Within r2SCAN, CaLaGa2 (Amm2) is found to have a number of electrons in occupied 5d states per La atom of 2.1, a La 5d-band center vs. EF (occupied states) of -1.46 eV, a number of electrons in occupied 4f states per La atom of 0.1, a La 4f-band center vs. EF (occupied states) of -0.90 eV, a number of electrons in occupied 4s states per Ga atom of 1.2 and a Ga 4s-band center vs. EF (occupied states) of -5.84 eV.

Within r²SCAN+rVV10, ScInBr4 (C2/m) is found to have a number of electrons in occupied 3d states per Sc atom of 1.5, a number of electrons in occupied 5s states per In atom of 1.9, an occupied In 5s band center relative to the valence band maximum of -2.47 eV, a number of electrons in occupied 5p states per In atom of 0.8, a number of electrons in occupied 4p states per Br atom of 5.4 and an occupied Br 4p band center relative to the valence band maximum of -2.74 eV.

Ba2In (Pnma) was studied in r2SCAN, where its number of electrons in occupied 5p states per Ba atom equals 6.0, its Ba 5p-band center vs. EF (occupied states) equals -14.25 eV, its number of electrons in occupied 5s states per In atom equals 1.7, its In 5s-band center vs. EF (occupied states) equals -4.79 eV, its number of electrons in occupied 5p states per In atom equals 3.4 and its In 5p-band center vs. EF (occupied states) equals -0.65 eV.

BaVSe3 (Cmc21) was studied in r²SCAN+rVV10, where its number of electrons in occupied 5p states per Ba atom equals 6.0, its Ba 5p-band center vs. EF (occupied states) equals -13.48 eV, its number of electrons in occupied 3d states per V atom equals 3.8, its V 3d-band center vs. EF (occupied states) equals -2.46 eV, its number of electrons in occupied 4p states per Se atom equals 4.8 and its Se 4p-band center vs. EF (occupied states) equals -2.92 eV.